Calculated properties

Within r2SCAN meta-GGA, ZrGe3 in Cmcm is found to have a V/N of 18.4 Å³/atom.
Br7IrPt in No. 12 was studied in r2SCAN+rVV10, where its V/N equals 26.9 Å³/atom.
BiCuNi2O6 in No. 146 was studied in r2SCAN+U+rVV10, where its V/N equals 10.7 Å³/atom.
CS5SrZr3 in No. 2 was studied in r2SCAN meta-GGA, where its V/N equals 20.7 Å³/atom.
Within r2SCAN meta-GGA, Mo2O5Sr in No. 166 is found to have a V/N of 12.0 Å³/atom.
InO3W in No. 26 was studied in r2SCAN meta-GGA, where its V/N equals 16.1 Å³/atom.
Ag2F4Sr in No. 166 was studied in r2SCAN+rVV10, where its V/N equals 16.5 Å³/atom.
BaZnO in Cmcm was studied in r2SCAN meta-GGA, where its V/N equals 19.1 Å³/atom.